Simulation summary

Re-doped 2H-WSe$_{2}$ (P63/mmc) with 4.17% of W sites substituted (6.7×10²⁰ cm⁻³), bulk layered crystal, periodic array of neutral dopants, at the undoped r2SCAN+rVV10 lattice, site symmetry mm2, no spin-orbit coupling / TASK on r²SCAN+rVV10 geometries (remark: not checked against measurements; another form is close in energy, and other methods may prefer it) / energy of the conduction valley at 0.25 of the way from K to H relative to the band edge (undoped host): 0.096 eV / depth of the valence valley at K below the valence band edge (undoped host): 0.222 eV / change on doping in the depth of the valence valley at K below the valence band edge: -0.015 eV
P-doped 2H-WSe$_{2}$ (P63/mmc) with 1.56% of Se sites substituted (5.0×10²⁰ cm⁻³), layered bulk crystal, periodic neutral dopants, pristine r2SCAN+rVV10 cell, no SOC / r²SCAN on r²SCAN+rVV10 geometries (remark: not checked against measurements) / energy of the conduction valley at 0.25 of the way from K to H relative to the band edge (undoped host): 0.255 eV / change on doping in the energy of the conduction valley at 0.25 of the way from K to H relative to the band edge: -0.017 eV / depth of the valence valley at K below the valence band edge (undoped host): 0.225 eV / change on doping in the depth of the valence valley at K below the valence band edge: 0.025 eV